Computed values

Compound; System; Theory; Remark; Result; measured
low-density amorphous structure of InGaZnO4 at 5.24 grams per cubic centimetre; "O atom (bonded to 1 In, 1 Ga and 2 Zn; 2.81 Å from the defect) at an O vacancy holding one H (charge +1; as H on metal; the missing O was bonded to 1 In, 2 Ga and 1 Zn; nearest metals Ga at 2.0 Å, Ga at 2.0 Å, Zn at 2.1 Å, In at 2.4 Å and Zn at 3.7 Å)"; HSE06 on r²SCAN geometries; "such values missed their lab check; a learned potential made the glass; the structure isn't a minimum in HSE06"; nuclear quadrupole coupling constant C_Q of ¹⁷O -3.37 MHz; -
gas-phase NH3 activation by Mo(C6H6)(CO)2 through oxidative addition to yield MoH(C6H6)(NH2)(CO)2; -; transition-state theory with Eckart tunneling on PBE0-D3(BJ)//ωB97X-D3(BJ); "the same calculation in ωB97M-V missed its lab check on rates; may be far slower at low pressure; the pair may be trapped as a complex"; "log10 of the high-pressure-limit rate constant (cm³ molecule⁻¹ s⁻¹) at 100 °C -17.8; log10 of the high-pressure-limit rate constant (cm³ molecule⁻¹ s⁻¹) at 200 °C -16.9; log10 of the high-pressure-limit rate constant (cm³ molecule⁻¹ s⁻¹) at 300 °C -16.2; log10 of the high-pressure-limit rate constant (cm³ molecule⁻¹ s⁻¹) at 400 °C -15.7"; -
CrB-type VB; -; optB88-vdW//rev-vdW-DF2; not checked against measurements; formation energy -0.81 eV atom⁻¹; formation enthalpy = -138.49 kJ/mol (298 K)
oxygen interstitial near the heterointerface of an amorphous Al2O3 film on amorphous InGaZn4O7; on the a-Al2O3 side, 2.3 Å from interface 2, bonds to Al: 3 at charge 0, 3 at charge -2; HSE06; "one site in one model; the defect moves or rebonds away from this site"; "total spin magnetic moment (q = -2) 0.00 μ_B; shortest bond distance from the O atom, to a neighbouring Al, charge state -2 1.729 Å; net atomic charge on the O atom from IAO population analysis, charge state -2 -0.91 e"; -